Computed values

formula  symmetry  system  method  remark  result
AlCo2Cu2  Imm2  -1.5% uniaxial strain along [100]  EAM (force field)  doubtful: it relaxed to a cell whose proportions differ from the given one's by over 8%  strain energy 0.935 meV atom⁻¹; uniaxial tensile stress (negative in compression) -1.685 GPa
GeO4Ti  F-43m  -3% biaxial strain in the (001) plane  DFT-PBE  -  strain energy 9.419 meV atom⁻¹; mean in-plane normal stress in the tension-positive convention -2.074 GPa
Al2MoNbNi4  P4/mmm  +4.5% shear strain between [001] and [100]  PET-OMat-S (machine-learned potential)  -  strain energy 6.335 meV atom⁻¹; τ 3.438 GPa
In2GeSiO7  Cm  +0.8% biaxial strain in the (100) plane  SevenNet-0 (machine-learned potential)  -  strain energy 0.945 meV atom⁻¹; mean in-plane normal stress in the tension-positive convention 1.458 GPa
moly disulfide  -  2D slab, +1% uniaxial strain along a shortest lattice vector  DFT-PBE  -  strain energy 1.087 meV atom⁻¹; σ_2D (uniaxial, tensile positive) 1.187 N/m
Mo2N3Ta  P-6m2  +1% uniaxial strain along [0001]  PET-OMat-S (machine-learned potential)  -  strain energy 2.145 meV atom⁻¹; uniaxial tensile stress (negative in compression) 6.447 GPa
TaCo3  R-3m  +1.2% biaxial strain in the (0001) plane  EAM (force field)  -  strain energy 4.128 meV atom⁻¹; mean in-plane normal stress in the tension-positive convention 4.352 GPa
CoMn  P-6m2  +3% uniaxial strain along [0001]  MEAM (force field)  -  strain energy 5.806 meV atom⁻¹; uniaxial tensile stress (negative in compression) 5.401 GPa
AsBr2KSn2  P-6m2  +2.4% shear strain between [0001] and [11-20]  PET-MAD-S 1.6 (machine-learned potential)  -  strain energy 1.136 meV atom⁻¹; τ 0.492 GPa
GeO4Si  Cmmm  -1.2% uniaxial strain along [001]  DFT-PBEsol  -  strain energy 2.067 meV atom⁻¹; uniaxial tensile stress (negative in compression) -6.244 GPa
α-quartz silicon(IV) oxide  P3221  -1.2% uniaxial strain along [0001]  Tersoff (force field)  -  strain energy 0.400 meV atom⁻¹; uniaxial tensile stress (negative in compression) -0.794 GPa
zinc monoxide  -  -1.5% biaxial strain in the (11-20) plane  rigid-ion Morse (force field)  -  strain energy 2.343 meV atom⁻¹; mean in-plane normal stress in the tension-positive convention -2.046 GPa
kesterite copper zinc tin selenide  I-4  -1% uniaxial strain along [110]  DFT-PBEsol  -  strain energy 0.531 meV atom⁻¹; uniaxial tensile stress (negative in compression) -0.711 GPa
magnesium cobaltite  Pmmn  -3.6% biaxial strain in the (100) plane, other dimensions held  PET-OMAD-S (machine-learned potential)  -  strain energy 33.45 meV atom⁻¹; mean in-plane normal stress in the tension-positive convention -17.04 GPa
CoCuNi2  P4mm  -2% biaxial strain in the (001) plane  EAM (force field)  -  strain energy 5.957 meV atom⁻¹; mean in-plane normal stress in the tension-positive convention -4.468 GPa
GeSc2Si  Amm2  +0.5% biaxial strain in the (001) plane  MACE-MPA-0 (machine-learned potential)  -  strain energy 0.665 meV atom⁻¹; mean in-plane normal stress in the tension-positive convention 1.132 GPa
NbCrN  P4/nmm  -1.5% biaxial strain in the (001) plane, other dimensions held  PET-MAD-S 1.6 (machine-learned potential)  -  strain energy 12.68 meV atom⁻¹; mean in-plane normal stress in the tension-positive convention -12.53 GPa
GeSeSnTe  Pmc21  +2% biaxial strain in the (100) plane, other dimensions held  rev-vdW-DF2  -  strain energy 3.343 meV atom⁻¹; mean in-plane normal stress in the tension-positive convention 0.952 GPa
Ga2In6Se5Te3  Pm  +2% biaxial strain in the (001) plane, other dimensions held  r2SCAN+D3(BJ)  -  strain energy 6.257 meV atom⁻¹; mean in-plane normal stress in the tension-positive convention 1.617 GPa
AlInO3  R32  +2% biaxial strain in the (10-10) plane  DFT-PBEsol  -  strain energy 7.649 meV atom⁻¹; mean in-plane normal stress in the tension-positive convention 6.086 GPa
Cd4SeTe3  P-43m  +3% biaxial strain in the (111) plane  DFT-r2SCAN  -  strain energy 12.81 meV atom⁻¹; mean in-plane normal stress in the tension-positive convention 2.103 GPa
magnesium orthogermanate  P-3m1  +0.8% uniaxial strain along [11-20]  PET-MAD-S 1.6+D3(BJ) (machine-learned potential)  -  strain energy 0.318 meV atom⁻¹; uniaxial tensile stress (negative in compression) 1.195 GPa
C4Si3Sn  P3m1  +0.75% biaxial strain in the (0001) plane  PET-MAD-S 1.6 (machine-learned potential)  -  strain energy 1.962 meV atom⁻¹; mean in-plane normal stress in the tension-positive convention 3.559 GPa
InS3Tl  R3m  +2% biaxial strain in the (0001) plane  PBE+D3(BJ)  -  strain energy 6.292 meV atom⁻¹; mean in-plane normal stress in the tension-positive convention 2.242 GPa